Calculated properties

TiTaVO₆ (titanium tantalum vanadium oxide) (Pc)
functional: r2SCAN+U
remark: without scattering by spins
BTE-calculated LTC along the a axis at room temperature using r2SCAN+U: 5.16 W m⁻¹ K⁻¹
lattice thermal conductivity along the b axis at room temperature (BTE, r2SCAN+U): 4.25 W m⁻¹ K⁻¹
phonon thermal conductivity in the c direction at room temperature from the BTE with r2SCAN+U force constants: 3.43 W m⁻¹ K⁻¹
phonon thermal conductivity κ_ph in the direction where it is highest, from the Boltzmann equation with r2SCAN+U at room temperature: 5.26 W m⁻¹ K⁻¹
average κ_L at room temperature without isotope scattering (r2SCAN+U, phonon BTE): 4.31 W m⁻¹ K⁻¹

HgAs₂ (mercury arsenide) (Pna2₁), (110) face
functional: DFT-r2SCAN
specific surface energy: 0.2 J/m²

NaAsSeS (Cc)
functional: r2SCAN+rVV10
crystal density: 3.58 g/cc
energy above the lowest-energy combination of other phases: -14 meV/atom
atomisation energy per atom: 3.19 eV/atom

RuAsP (Pmn2₁), (011) face
functional: DFT-r2SCAN
remark: may be polar
specific surface energy: 1.8 J/m²

NiAs-type nickel monotelluride
functional: DFT-r2SCAN
rms group velocity of electrons at the Fermi energy: 5.06 10⁵ m/s
plasma frequency along the a axis: 4.67 eV
plasma frequency ω_p along b: 4.67 eV
Drude plasma frequency for E ∥ c: 4.96 eV

Cd₃BeTe₄ (cadmium beryllium telluride) (I4̄2m)
functional: DFT-r2SCAN
mean atomic volume: 32 Å3/atom

Nb2Mo2C3 (C2/m)
functional: DFT-r2SCAN
ΔH_f: -0.4 eV/atom

LaPtRh2O6 (Cmmm)
functional: DFT-r2SCAN
ΔH_f: -1.6 eV/atom

ZnInNS (Pmn2₁), temperature: 300, grain: 20
functional: r2SCAN+rVV10
maximum directional lattice thermal conductivity at room temperature from the Boltzmann transport equation with r2SCAN: 31.30 W m⁻¹ K⁻¹
isotope-pure κ_ph at room temperature, averaged over directions (BTE, r2SCAN): 26.95 W m⁻¹ K⁻¹
4ph scattering rate Γ_4ph normalised by the total rate for heat-carrying modes at room temperature (BTE with r2SCAN force constants): 10.1 %
r2SCAN BTE mean free path Λ_50 at 50% thermal conductivity accumulation at room temperature: 217.9 nm
aa component of the lattice thermal conductivity tensor at room temperature (BTE with r2SCAN force constants): 31.30 W m⁻¹ K⁻¹
κ_L along b at room temperature (r2SCAN, phonon BTE): 22.00 W m⁻¹ K⁻¹

delafossite CuRhO₂, gap: HSE06, wavelength: 248, period: 100, width: 30, height: 150
functional: PBEsol with the gap of HSE06, with independent particles
index of refraction of the film at 248 nm: 3.01
k_film(248 nm): 1.62

CaAgP (calcium silver phosphide) (P6̄2m), temperature: 300
functional: Boltzmann equation in PET-MAD, on a structure that the potential relaxed and DFT didn't
average lattice thermal conductivity at room temperature from the Boltzmann transport equation with a machine-learned potential: 2.37 W m⁻¹ K⁻¹
lattice thermal conductivity along the most conductive direction at room temperature from the Boltzmann transport equation with a machine-learned potential: 2.60 W m⁻¹ K⁻¹
κ_L along the lowest-κ direction at room temperature (MLIP, BTE): 2.25 W m⁻¹ K⁻¹
max-to-min anisotropy ratio of the phonon thermal conductivity at room temperature from BTE calculations with a machine-learned force field: 1.15
isotopically pure mean κ_L at room temperature (MLIP, BTE): 2.38 W m⁻¹ K⁻¹
mean ratio of phonon linewidth to phonon frequency at room temperature from the Boltzmann equation with MLIP force constants: 2.77 %

K3CuO (Pm-3m)
functional: DFT-r2SCAN
ε_∞: 4.83
frequency of the softest optical mode at the Brillouin-zone center: 61 1/cm
max. Gamma-point phonon frequency (incl. LO/TO splitting): 288 1/cm
average frequency of the IR-active modes: 101 1/cm

CaPd₄As₂ (calcium palladium arsenide) (P4₂/mnm), (211) face
functional: DFT-r2SCAN
work function φ: 4.4 eV

BaSr₂BiF₄ (barium strontium bismuth fluoride) (P4/mmm)
functional: DFT-r2SCAN
optical transmission window width above the lowest-energy plasmon: 1.53 eV
energy width of the hyperbolic regime: 1.90 eV
C*: 66
CIELAB lightness: 62
CIELAB red–green component: 33
CIE b*: 57

MgAg2Sn (Fm-3m), (211) surface
functional: DFT-r2SCAN
work function φ: 4.2 eV

Li-Cu-Sn compound LiCu₂Sn (Pmmn), (001) face
functional: DFT-r2SCAN
specific surface energy: 0.8 J/m²